clean monoclinic ZrO2(-111) slab, C atom (in C4H9S; bonded to 2 H and 2 C; 2.5 Å above the adsorbate-free surface's top heavy atom) of reacted BuSH (split into C4H9S (on Zr) and H (on O)), areal coverage of 0.75 per square nanometer
functional: PBEsol ΔSCF on r2SCAN+rVV10 geometries
remark: its lab check passed, but had no case like this; other products may be lower
core-level C 1s binding energy (from the vacuum level of the adsorbate-free surface, calibrated to one measured line): 289.86 eV

α-cristobalite SiO2(101) with 4.9 single silanols per nm², C atom (in a molecule with no bond to the surface; bonded to H, 2 C and Hf; one of 10 alike) of intact adsorbed HfCp2Me2, coverage 0.61 per nm²
functional: HSE06 ΔSCF on r2SCAN+rVV10 geometries
remark: its lab check passed, but had no case like this
core-level C 1s binding energy (from the vacuum level of the adsorbate-free surface, calibrated to one measured line): 289.83 eV

fluorinated ZnO(10-10) surface of wurtzite, 11.9 F per nm², C atom (bonded to 2 H, C and S) of intact adsorbed EtSH, areal coverage of 0.75 per square nanometer
functional: HSE06 ΔSCF on r2SCAN+rVV10 geometries
remark: its lab check passed, but had no case like this; the surface is metastable, as it has a lower form; a bond of the surface opens
core-level C 1s binding energy (from the vacuum level of the adsorbate-free surface, calibrated to one measured line): 292.49 eV

bare Ge(100) in the p(2×2) buckled-dimer reconstruction, C atom (in C6H18N3Zr; bonded to 3 H and N; C-N 1.47 Å) of the adsorbed product of the step Zr(NMe2)4 → Zr(NMe2)3* + NMe2*, areal coverage of 0.78 per square nanometer
functional: PBEsol ΔSCF on r2SCAN+rVV10 geometries
remark: its lab check passed, but had no case like this; the product may have lower forms
core-level C 1s binding energy (from the vacuum level of the adsorbate-free surface, calibrated to one measured line): 290.76 eV